Computed values

Crystal; Symmetry; Case; Functional; Remark; E_surf [J/m^2]
Ba4N2HBr; R-3m; (11-20) facet, 4.0 Å film; PET-OMAD-S (machine-learned potential); -; 0.3
CoPS; Pmn2_1; (010) facet, 13.1 Å film; PET-OMat-S (machine-learned potential); -; 1.3
HfPd3; R-3m; (0001) facet, 11.5 Å film; DFT-PBEsol; -; 1.8
Sr2Pt2Sn; C2/c; (100) facet, 9.8 Å film; HISS; doubtful: it includes the strain energy of another functional's geometry; 0.8